Sr2CuInO3Te (No. 129) by MACE-MPA-0 (machine-learned potential) → formation energy -1.81 eV per atom
GeSi2 (No. 74) by DFT (PBEsol) → volume 20.9 Å³ per atom
K2In2As2O (No. 12) by r2SCAN meta-GGA → formation energy -0.92 eV per atom
SrPbSO6 (No. 149) by HISS+SOC → bulk modulus 115 GPa